DFT results

formula	case	theory	remark	result
wurtzite-type ZnO containing Ge at 4.17% of cation sites and charge-balancing cation vacancies at 4.17% of cation sites	cell and ions relaxed to zero stress, one Zn₄₄Ge₂O₄₈ SQS cell, single ferroelectric domain	HSE06	not checked against measurements	C11 186 GPa; C12 102 GPa; C13 88 GPa; C33 192 GPa; C44 40 GPa
Sc-substituted wurtzite AlN (25% cation-site substitution)	(0001) thin film under -1% biaxial strain, one quasirandom Al₃₆Sc₁₂N₄₈ supercell, monodomain state	r2SCAN+rVV10	not checked against measurements	C11 344 GPa; C12 159 GPa; C13 132 GPa; C33 275 GPa; C44 100 GPa
polar orthorhombic Hf₀.₅Zr₀.₅O₂ (space group 29) with cation-site Gd at 12.5% and compensating O vacancies on 3.12% of the O sublattice	(111) film, +2% biaxial strain, Hf₁₄Zr₁₄Gd₄O₆₂ SQS cell, single domain, axis 1 = long axis, axis 3 ∥ P (fluorite reference)	r2SCAN+rVV10	not checked against measurements; the polar phase is strongly distorted	C11 277 GPa; C22 364 GPa; C33 369 GPa; C23 121 GPa; C13 87 GPa; C12 110 GPa
polar orthorhombic (Pca21) Hf₀.₅Zr₀.₅O₂ with Nb on 12.5% of the cation sites and N on 6.25% of the anion sites	σ = 0, Hf₁₄Zr₁₄Nb₄O₆₀N₄ SQS (one configuration), monodomain, direction 1 = longest axis, direction 3 = +P defined from the fluorite structure	r2SCAN	not checked against measurements	C11 357 GPa; C22 402 GPa; C33 402 GPa; C23 132 GPa; C13 102 GPa; C12 131 GPa
wurtzite-type Al₀.₇₅Sc₀.₂₅N containing Hf at 6.25% of cation sites and charge-balancing cation vacancies at 2.08% of cation sites	(0001) thin film under +2% biaxial strain, one quasirandom Al₃₂Sc₁₂Hf₃N₄₈ supercell, monodomain state	r2SCAN	not checked against measurements	C11 286 GPa; C12 133 GPa; C13 123 GPa; C33 178 GPa; C44 119 GPa
polar orthorhombic HfO₂ (space group 29) with cation-site Yb at 18.8% and compensating O vacancies on 4.69% of the O sublattice	σ = 0, Hf₂₆Yb₆O₆₁ SQS (one configuration), monodomain, direction 1 = longest axis, direction 3 = +P defined from the fluorite structure	HSE06	not checked against measurements; the polar phase is strongly distorted; a more distorted form of the stress-free polar phase is lower	C11 326 GPa; C22 410 GPa; C33 400 GPa; C23 131 GPa; C13 97 GPa; C12 126 GPa
Sc-substituted wurtzite GaN (25% cation-site substitution)	(0001) thin film under +1% biaxial strain, one quasirandom Ga₃₆Sc₁₂N₄₈ supercell, monodomain state	r2SCAN	not checked against measurements	C11 288 GPa; C12 128 GPa; C13 113 GPa; C33 248 GPa; C44 86 GPa
polar Pca2₁ phase of ZrO₂ with 6.25 cat.% In and 6.25 cat.% Nb	σ = 0, Zr₂₈In₂Nb₂O₆₄ SQS (one configuration), monodomain, direction 1 = longest axis, direction 3 = +P defined from the fluorite structure	r2SCAN+rVV10	not checked against measurements	C11 350 GPa; C22 378 GPa; C33 366 GPa; C23 125 GPa; C13 101 GPa; C12 137 GPa
silicon-doped HfO₂ in the polar Pca2_1 phase, Si on 6.25% of cation sites	(001) film, +1% biaxial strain, Hf₃₀Si₂O₆₄ SQS cell, single domain, axis 1 = long axis, axis 3 ∥ P (fluorite reference)	LDA	not checked against measurements	C11 306 GPa; C22 384 GPa; C33 391 GPa; C23 142 GPa; C13 111 GPa; C12 119 GPa
cerium-doped Hf₀.₅Zr₀.₅O₂ in the polar Pca2_1 phase, Ce on 9.38% of cation sites	σ = 0, Zr₁₅Hf₁₄Ce₃O₆₄ SQS (one configuration), monodomain, direction 1 = longest axis, direction 3 = +P defined from the fluorite structure	r2SCAN+rVV10	not checked against measurements	C11 370 GPa; C22 391 GPa; C33 380 GPa; C23 134 GPa; C13 118 GPa; C12 149 GPa
columnar-ordered Y-substituted wurtzite AlN (Y on 8.33% of cation sites, filled columns parallel to the c axis)	no external stress, supercell composition Al₄₄Y₄N₄₈, one polar domain	LDA	not checked against measurements	C11 352 GPa; C12 146 GPa; C13 115 GPa; C33 341 GPa; C44 103 GPa
wurtzite-type GaN containing Ge at 18.8% of cation sites and charge-balancing cation vacancies at 6.25% of cation sites	cell and ions relaxed to zero stress, one Ga₃₆Ge₉N₄₈ SQS cell, single ferroelectric domain	PBEsol	not checked against measurements	C11 305 GPa; C12 110 GPa; C13 80 GPa; C33 335 GPa; C44 83 GPa
In-substituted wurtzite GaN (33.3% cation-site substitution)	cell and ions relaxed to zero stress, one Ga₃₂In₁₆N₄₈ SQS cell, single ferroelectric domain	HSE06	not checked against measurements	C11 309 GPa; C12 125 GPa; C13 98 GPa; C33 331 GPa; C44 81 GPa
polar orthorhombic (Pca21) Hf0.5Zr0.5O2 with La on 12.5% of the cation sites, Si on 6.25% of the cation sites and compensating vacancies on 3.12% of the O sites	stress-free, one quasi-random Hf13Zr13La4Si2O62 cell, single domain, axis 1 the long one and 3 along the polarization as counted from fluorite	r2SCAN	not checked against measurements; the polar phase is strongly distorted	C11 277 GPa; C22 294 GPa; C33 306 GPa; C23 106 GPa; C13 103 GPa; C12 111 GPa
wurtzite AlN with Zn on 25% of the cation sites and Ge on 25% of the cation sites	stress-free, one quasi-random Al24Zn12Ge12N48 cell, single domain	LDA	not checked against measurements	C11 350 GPa; C12 134 GPa; C13 105 GPa; C33 379 GPa; C44 93 GPa
wurtzite AlN with Si on 6.25% of the cation sites and compensating vacancies on 2.08% of the cation sites	(0001) film at -3% biaxial strain, one quasi-random Al44Si3N48 cell, single domain	r2SCAN+rVV10	not checked against measurements	C11 456 GPa; C12 183 GPa; C13 109 GPa; C33 460 GPa; C44 106 GPa
wurtzite AlN with Ga on 12.5% of the cation sites and Gd on 12.5% of the cation sites	stress-free, one quasi-random Al36Ga6Gd6N48 cell, single domain	PBEsol	not checked against measurements	C11 302 GPa; C12 130 GPa; C13 114 GPa; C33 290 GPa; C44 85 GPa
polar o-phase Hf₀.₅Zr₀.₅O₂ (Pca2_1) doped with La on 6.25% of cation sites, with 1.56% of the O sites vacant for charge compensation and a further 3.12% vacant uncompensated	σ = 0, Hf₁₅Zr₁₅La₂O₆₁ SQS (one configuration), monodomain, direction 1 = longest axis, direction 3 = +P defined from the fluorite structure	PBEsol	not checked against measurements; the gap is narrow, which makes responses unsure	C11 338 GPa; C22 345 GPa; C33 331 GPa; C23 117 GPa; C13 110 GPa; C12 138 GPa
polar orthorhombic (Pca21) Hf0.5Zr0.5O2 with Al on 6.25% of the cation sites and compensating vacancies on 1.56% of the O sites	(111) film at -2% biaxial strain, one quasi-random Hf15Zr15Al2O63 cell, single domain, axis 1 the long one and 3 along the polarization as counted from fluorite	r2SCAN	not checked against measurements; the polar phase is strongly distorted	C11 306 GPa; C22 409 GPa; C33 419 GPa; C23 142 GPa; C13 111 GPa; C12 133 GPa
polar orthorhombic HfO₂ containing Ce on 6.25% of the cation sites in a planar arrangement, adjacent cation planes normal to the b axis being filled in turn	at zero stress, Hf₃₀Ce₂O₆₄ supercell without domain walls, tensor axes: 1 long axis, 3 along P (P = 0 in fluorite)	HSE06	not checked against measurements	C11 367 GPa; C22 414 GPa; C33 405 GPa; C23 134 GPa; C13 107 GPa; C12 144 GPa
wurtzite GaN with Sr on 8.33% of the cation sites and Ge on 8.33% of the cation sites	stress-free, one quasi-random Ga40Sr4Ge4N48 cell, single domain	r2SCAN	not checked against measurements	C11 298 GPa; C12 118 GPa; C13 97 GPa; C33 321 GPa; C44 80 GPa
polar orthorhombic (Pca21) HfO2 with Gd on 12.5% of the cation sites and Ta on 12.5% of the cation sites	stress-free, one quasi-random Hf24Gd4Ta4O64 cell, single domain, axis 1 the long one and 3 along the polarization as counted from fluorite	r2SCAN	not checked against measurements	C11 320 GPa; C22 386 GPa; C33 370 GPa; C23 125 GPa; C13 93 GPa; C12 126 GPa
polar orthorhombic HfO₂ (space group 29) with cation-site Sr at 3.12% and compensating O vacancies on 1.56% of the O sublattice	(111) film, +2% biaxial strain, Hf₃₁SrO₆₃ SQS cell, single domain, axis 1 = long axis, axis 3 ∥ P (fluorite reference)	r2SCAN	not checked against measurements	C11 259 GPa; C22 368 GPa; C33 369 GPa; C23 108 GPa; C13 63 GPa; C12 92 GPa
germanium-doped Hf₀.₅Zr₀.₅O₂ in the polar Pca2_1 phase, Ge on 6.25% of cation sites	(001) film, -1% biaxial strain, Hf₁₅Zr₁₅Ge₂O₆₄ SQS cell, single domain, axis 1 = long axis, axis 3 ∥ P (fluorite reference)	PBEsol	not checked against measurements	C11 361 GPa; C22 382 GPa; C33 391 GPa; C23 138 GPa; C13 112 GPa; C12 151 GPa
polar orthorhombic Hf₀.₅Zr₀.₅O₂ with both Si substitution (6.25% of cation sites) and uncompensated O-site vacancies (3.12% of O sites)	σ = 0, Hf₁₅Zr₁₅Si₂O₆₂ SQS (one configuration), monodomain, direction 1 = longest axis, direction 3 = +P defined from the fluorite structure	r2SCAN	not checked against measurements; the polar phase is strongly distorted	C11 277 GPa; C22 367 GPa; C33 369 GPa; C23 121 GPa; C13 78 GPa; C12 111 GPa
wurtzite Al₀.₆₇Sc₀.₃₃N co-doped with Ca on 4.17% of cation sites and O on 4.17% of anion sites	cell and ions relaxed to zero stress, one Al₃₀Sc₁₆Ca₂N₄₆O₂ SQS cell, single ferroelectric domain	HSE06	not checked against measurements	C11 298 GPa; C12 152 GPa; C13 131 GPa; C33 180 GPa; C44 105 GPa
polar orthorhombic (Pca21) Hf0.5Zr0.5O2 with Ba on 3.12% of the cation sites and compensating vacancies on 1.56% of the O sites	(111) film at +1% biaxial strain, one quasi-random Zr16Hf15BaO63 cell, single domain, axis 1 the long one and 3 along the polarization as counted from fluorite	r2SCAN+rVV10	not checked against measurements	C11 341 GPa; C22 359 GPa; C33 362 GPa; C23 115 GPa; C13 97 GPa; C12 123 GPa
wurtzite-type Al₀.₇₅Sc₀.₂₅N containing Si at 6.25% of cation sites and charge-balancing cation vacancies at 2.08% of cation sites	(0001) thin film under 0% biaxial strain, one quasirandom Al₃₂Sc₁₂Si₃N₄₈ supercell, monodomain state	LDA	not checked against measurements	C11 318 GPa; C12 150 GPa; C13 124 GPa; C33 222 GPa; C44 97 GPa
B-substituted wurtzite GaN (8.33% cation-site substitution)	(0001) thin film under -3% biaxial strain, one quasirandom Ga₄₄B₄N₄₈ supercell, monodomain state	r2SCAN	not checked against measurements	C11 441 GPa; C12 185 GPa; C13 112 GPa; C33 454 GPa; C44 99 GPa
polar orthorhombic ZrO₂ (space group 29) with cation-site Sc at 18.8% and compensating O vacancies on 4.69% of the O sublattice	σ = 0, Zr₂₆Sc₆O₆₁ SQS (one configuration), monodomain, direction 1 = longest axis, direction 3 = +P defined from the fluorite structure	PBEsol	not checked against measurements; a more distorted form of the stress-free polar phase is lower	C11 297 GPa; C22 366 GPa; C33 379 GPa; C23 126 GPa; C13 103 GPa; C12 137 GPa
polar orthorhombic ZrO₂ (space group 29) with cation-site Be at 3.12% and compensating O vacancies on 1.56% of the O sublattice	(001) film, +2% biaxial strain, Zr₃₁BeO₆₃ SQS cell, single domain, axis 1 = long axis, axis 3 ∥ P (fluorite reference)	PBEsol	not checked against measurements	C11 229 GPa; C22 323 GPa; C33 309 GPa; C23 96 GPa; C13 69 GPa; C12 70 GPa
B-substituted wurtzite GaN (4.17% cation-site substitution)	(0001) thin film under +1% biaxial strain, one quasirandom Ga₄₆B₂N₄₈ supercell, monodomain state	PBEsol	not checked against measurements	C11 335 GPa; C12 114 GPa; C13 90 GPa; C33 373 GPa; C44 96 GPa